| Compound | Symmetry | Case | Functional | Remark | Result |
|---|---|---|---|---|---|
| WSeTe | - | sheet, +6% uniaxial strain along a shortest lattice vector, other dimensions held | PET-OMat-S (machine-learned potential) | - | strain energy Es 27.85 meV atom⁻¹; uniaxial stress as force per unit width (positive for tension) 3.816 N/m |
| MnO6SnTi2 | R3 | -1% biaxial strain in the (0001) plane | LDA | - | magnetization M 0.50 μ_B/atom |
| Al5N6Sc | R3 | +2% biaxial strain in the (11-20) plane | PET-OMAD-S (machine-learned potential) | - | strain energy Es 8.072 meV atom⁻¹; average in-plane normal stress (+ tensile, − compressive) 5.894 GPa |
| perovskite KO3Ta | - | +2.4% biaxial strain in the (111) plane | PBEsol | doubtful | orientationally averaged effective hole mass (harmonic average) 1.510 m_e |